Calculated properties

Within HSE06, Rb₂CaCl₂Br₂ [I4/mmm] is found to have a cell volume per atom of 36 A^3/atom.